DFT results

CH3CH(ads) → CH2CH(ads) + H(ads) on NiSi(010) (Ni/Si termination, b < a < c); optB88-vdW//rev-vdW-DF2 (remark: the same calculation in rev-vdW-DF2 missed its lab check; the barrier may be too low, as DFT didn't follow the whole path); intrinsic activation energy of the surface step, from the adsorbed reactant: 1.20 eV
amorphous InGaZnO_x (In/Ga/Zn molar ratio 3/1/2), O atom (bonded to 1 In and 2 Ga; to 1 In and 3 Ga without the defect; 2.14 Å from the defect) at an O vacancy holding two H (charge +2; as one H on metal and a hydroxyl; the missing O was bonded to 2 In and 1 Ga; nearest metals In at 2.1 Å, In at 2.4 Å, Ga at 2.4 Å, Ga at 3.2 Å and Zn at 3.5 Å); r²SCAN (remark: such values missed their lab check; a learned potential made the glass); ¹⁷O quadrupole coupling constant (C_Q): 3.55 MHz; EFG tensor asymmetry: 0.88
gas-phase dissociative electron attachment e⁻ + AlHMe → AlH⁻ + CH3; PBE0-D3(BJ)//ωB97X-D3(BJ) (remark: not checked against measurements); thermodynamic threshold (T = 0 K): 1.74 eV
Ga–O bond cleavage in Ga(OH)2(H2O)-OGa(OH)2(H2O) (a cluster model of Ga2O3) by aqueous NH2OH attacking through its O atom, 3 further explicit waters, etchant at 1 mol/L, a path on which the metal first binds the new group; ωB97M-V/SMD//B3LYP-D4 (remark: this method missed its lab check; includes the metal's uptake of water; the metal may hold too few waters; forms with a further bridge, which can be much lower, were left out); ΔE_elec of the product complex vs. separated reactants: -77.0 kJ/mol